Calculated properties

formula  symmetry  case  method  remark  substitution energy [eV]
hexagonal Ag<sub>5</sub>La  P6/mmm  Mg<sub>Ag</sub> (6-fold site), 1 out of 30  DFT (r2SCAN)  doubtful  -0.06
RbCl2  I4/mmm  Se substituting for Cl (6-fold site), 1 in 20  SevenNet-l3i5 (machine-learned potential)  doubtful: the cell's symmetry or starting geometry may have kept it from a lower structure  1.57
tetragonal Al<sub>4</sub>NiPt<sub>3</sub>  P4/mmm  Cu<sub>Pt</sub> (14-fold site), 1 out of 12  hybrid DFT (HSE06)  -  1.10
triclinic Mo<sub>2</sub>S<sub>10</sub>Sn<sub>2</sub>W  P1  Bi<sub>Sn</sub>, 1 out of 4  PET-OMat-S (machine-learned potential)  doubtful: it includes the strain energy of another functional's geometry  0.27
tetragonal GaNi<sub>6</sub>Ta  P4/mmm  Nb<sub>Ta</sub>, 1 out of 4  DFT (PBEsol)  -  0.31
hexagonal tungstic oxide  P6<sub>3</sub>/mcm  N<sub>O</sub> (next to 1 W), 1 out of 18  hybrid DFT (HSE06)  doubtful: it includes the strain energy of another functional's geometry  4.98
LaAuS2  Pnnm  Cl substituting for S, 1 in 16  r2SCAN+D4+SOC  doubtful: it includes the strain energy of another functional's geometry  0.79
triclinic BaCd<sub>2</sub>Cs<sub>2</sub>Te<sub>4</sub>  P-1  I<sub>Te</sub> (3-fold site), 1 out of 12  DFT (PBEsol)  doubtful  0.29
hexagonal TaTi<sub>2</sub>Zn<sub>6</sub>  P6/mmm  Mg<sub>Zn</sub>, 1 out of 18  hybrid DFT (HSE06)  -  0.87
rhombohedral Ca<sub>3</sub>CoO<sub>6</sub>Sc  R-3c  Mg<sub>Co</sub>, 1 out of 4  DFT (PBEsol)  doubtful  -1.85
chalcopyrite silver indium ditelluride  -  Au<sub>Ag</sub>, 1 out of 8  SOGGA  -  0.22
YSI  -  Br substituting for S in a sheet, 1 in 12  PET-MAD-S 1.6 (machine-learned potential)  -  0.71
PdAl4Si  R-3m  Ga substituting for Al (4-fold site), 1 in 16  DFT (PBEsol)  doubtful  0.06
Mg3Cd3Zn2Se8  P-4  Hg substituting for Cd (site 2 of 2), 1 in 6  MS1  doubtful: it includes the strain energy of another functional's geometry  0.82
triclinic Ge<sub>2</sub>Ni<sub>2</sub>Pd  P1  In<sub>Pd</sub> (12-fold site), 1 out of 6  DFT (PBEsol)  -  1.67
rhombohedral CoMn<sub>3</sub>Si<sub>2</sub>V<sub>2</sub>  R3m  Pt<sub>Co</sub>, 1 out of 4  SevenNet-l3i5 (machine-learned potential)  -  0.48